| Formula | Symmetry | Case | Theory | Result |
|---|---|---|---|---|
| tetragonal LiBO2 | - | neutral B vacancy (VB), B-rich | DFT-r2SCAN | defect formation enthalpy ΔH_f 10.77 eV |
| Zr2Ga | I4/mcm | (110) surface | DFT-r2SCAN | surface energy σ 2.00 J m-2 |
| ReP2(110) | C2/m | - | DFT-r2SCAN | work function φ 5.02 eV |
| Al2O3: α-Al2O3 with 1 Hf, 2 O and 1 H added, and 1 Al removed, in charge state +2, structure 1b227a | - | - | PBEsol | total energy change from the initial state 0.51 eV |
| Th5O6Se4 | I4/mmm | - | DFT-r2SCAN | theoretical density 9.51 g/cm^3; E_compound − E_competing phases 3 meV per atom; energy of cohesion 7.19 eV/atom |
| Si: the Si(001) surface with 3 N and 2 H added, structure 5a1f06 | - | - | PBEsol | total energy change from the initial state 0.34 eV |
| Ca2Sb | I4/mmm | - | r²SCAN+rVV10 | total magnetic moment per atom 0.00 μB per atom |
| ZrAs2O7 | P212121 | - | DFT-r2SCAN | ΔH_f -2.02 eV/atom |